Calculated properties

compound, system, functional, remark, "minimum segregation energy over all sites, relative to a substitutional site in bulk Rh (negative if bound) [eV]"
Si at the coincidence interface of Rh(111) with Ti-terminated TiN(111), "one solute atom per 1.00 nm², matched at 16:13 surface cells, rotated by 13.9°, TiN strained by -0.4% and -0.4%", PBEsol, "not checked against measurements; an idealized interface, with no sites tried inside the TiN", 0.00
S at the Rh Σ3 (112)[1-10] symmetric tilt GB (fcc), one solute per 0.71 nm² of boundary area, PBEsol, the same calculation in r2SCAN missed its lab check, -1.33